RuAl2 in P-3m1, (10-10) surface, 19.8 Å film by PBEsol → surface energy 1.79 J m⁻²
beta-Ge₃N₄ in No. 176, (0001) slab, film thickness 7.7 Å by PBEsol → surface energy 2.17 J m⁻²
orthorhombic Hg₅STe₄ in No. 44, (100) slab, film thickness 6.8 Å by PBEsol → surface energy 0.20 J m⁻²
MnP-type NiSi, (001) slab, film thickness 11.0 Å by PET-OMat-S (machine-learned potential) → surface energy 1.80 J m⁻²
δ1-MoN, (112̄0) slab, film thickness 5.7 Å by LDA (remark: doubtful: it includes the strain energy of another functional's geometry) → surface energy 2.56 J m⁻²
monoclinic Al₂CHf₆N in No. 12, (110) slab, film thickness 6.3 Å by PBEsol → surface energy 2.49 J m⁻²
rhombohedral SSn₂Te in No. 166, (112̄0) slab, film thickness 8.5 Å by PBE → surface energy 0.15 J m⁻²
gamma-Bi₂Pt, (101̄0) slab, film thickness 5.8 Å by MACE-MPA-0 (machine-learned potential) → surface energy 0.55 J m⁻²
orthorhombic N₄Nb₃Ta in No. 44, (100) slab, film thickness 5.9 Å by PBEsol → surface energy 3.23 J m⁻²
alpha-Ti in No. 194, (0001) slab, film thickness 11.5 Å by PBE (remark: doubtful: it includes the strain energy of another functional's geometry) → surface energy 1.99 J m⁻²; vs lab value: Ti (P63/mmc): mean surface energy 1.7 J/m²
WMoSi4 in C2/m, (100) surface, 11.7 Å film by PBEsol → surface energy 2.73 J m⁻²
D0a Ni₃Ta, (100) slab, film thickness 8.4 Å by EAM (force field) → surface energy 2.09 J m⁻²